Q: What does rev-vdW-DF2 give for an ordered monolayer of the thiol C12H10S (R-SH → RS* + ½ H2, R = biphenyl-4-yl) on bare Ni(111) (4.81 molecules per nm², 2 per cell) (remark: not checked against measurements; uncertain by about 0.2 μB)?
A: The spin moment change Δm_s of the FM slab on coating is -0.4 μB per molecule.

Task: estimate the optB88-vdW on rev-vdW-DF2 geometries result for an ordered monolayer of the thiol C11H25NS (R-SH → RS* + ½ H2, R = 11-aminoundecyl) on bare Co(0001) surface (5.44 × 10¹⁴ molecules/cm², 2 per cell) (remark: not checked against measurements; uncertain by about 0.2 μB).
Answer: spin moment change Δm_s of the FM slab on coating -0.4 μB per molecule